Computed values

Within r2SCAN+rVV10, C6H18FeHgN4Sb2Se5 in P-1 is found to have a Vzz at the Hg nucleus of 22.9 ×10²¹ V/m², a η of the EFG at Hg of 0.53, a Hg NQCC (absolute value) of 214 MHz and a highest nuclear quadrupole resonance frequency of mercury of 112 MHz.

Within r²SCAN, La4NiPt in P2_1/m is found to have a calculated electronic band gap of 0.00 eV.

Tl3HoI6 in C2 was studied in HSE (remark: 4f levels left out), where its calculated band gap including spin-orbit coupling equals 2.87 eV and its calculated direct gap Eg,dir with spin-orbit coupling included equals 3.06 eV.

Within r2SCAN with HSE06 band edges, YCu2 on InGaP2(001) (remark: this method failed its lab check) is found to have a Schottky barrier height for electrons of 0.32 eV and a Schottky barrier height for holes of 1.41 eV.

Within r²SCAN, the 193Ir Mössbauer spectrum of Sr2IrPt3Ga4 in P-4m2 is found to have a nuclear quadrupole splitting of Ir of 2.20 mm/s, a Vzz at the Ir nucleus of 14.3 ×10²¹ V/m² and a η of the EFG at Ir of 0.00.

Within r2SCAN+rVV10, In2BiAs in I-42d is found to have a Bi NQCC (absolute value) of 27.1 MHz and a highest nuclear quadrupole resonance frequency of bismuth of 4.52 MHz.

KIr(HF2)F4 in P1 was studied in r²SCAN, where its Vzz at the Ir nucleus equals -15.7 ×10²¹ V/m² and its η of the EFG at Ir equals 0.40.

Fe3Ir in P6_3/mmc was studied in r2SCAN + SOC, where its magnetocrystalline anisotropy energy equals 1.0 meV per magnetic atom.

Within r2SCAN + SOC, CoZn3 in I4/mmm is found to have an anisotropy constant K of -0.40 MJ/m³ and a magnetocrystalline anisotropy energy of -0.13 meV per magnetic atom.

A neutral Ca vacancy in LiCa3OsO6 in R-3c (Ca-rich) was studied in r²SCAN (remark: ends as Li on Ca's site beside a vacancy of Li), where its Δμ_tot equals 0.1 Bohr magnetons.

HfZrNbAu in P4mm was studied in r²SCAN, where its Vzz at the Au nucleus equals -27.7 ×10²¹ V/m², its η of the EFG at Au equals 0.00, its Au NQCC (absolute value) equals 366 MHz and its highest nuclear quadrupole resonance frequency of gold equals 183 MHz.

Within r²SCAN, Ti4PdBi in C2/m is found to have a Curie-Weiss temperature θCW of 9.0 K.